{"compound": "(11-20) wurtzite InN surface", "system": "film thickness 7.1 Å", "method": "DFT (PBEsol)", "E_vac − E_VBM [eV]": 5.4}